Calculated properties

1. HfZrSn (space group Pnma, #62): PBEsol electronic density of states near the Fermi level (within about 0.4 eV) 0.810 states/eV per atom
2. (0 0 1)-oriented HfRhAl surface (space group Pnma, #62), slab thickness = 11.2 Å: vdW-DF3-opt1 calculated energy band gap 0.00 eV
3. (10-11)-oriented MgFe6Ge6 surface (space group P6/mmm, #191), slab thickness = 7.5 Å: CHGNet 0.3.0 (machine-learned potential) surface energy per unit area 0.69 J m-2
4. AlB2-type MnB2 (space group P6/mmm), Li substituting for Mn, 1 in 8: HSE06 (remark: not the ground state; doubtful: it includes the strain energy of another functional's geometry) substitution energy E_sub 0.36 eV
5. (0 1 0)-oriented TiTaW2 surface (space group Imm2, #44), slab thickness = 6.8 Å: EAM (force field) surface energy per unit area 2.04 J m-2
6. Sr5Bi2O2 (space group P4/mmm, #123), fluorine dopant on an oxygen site (F_O), 1 out of 8: OFR2 calculated energy separation between the highest filled and lowest empty states 0.000 eV
7. TiTaSi (space group P4/nmm, #129): HSE06 calculated energy band gap 0.00 eV
8. B20 PtAl (space group P213, #198), chromium dopant on an aluminum site (Cr_Al), 1 out of 16: AM05 electronic density of states near the Fermi level (within about 0.4 eV) 0.289 states/eV per atom, DOS spin polarization near E_F 33.17 %, total spin magnetic moment of the cell 2.835 μB, maximum spin magnetic moment on a single atom 2.896 μB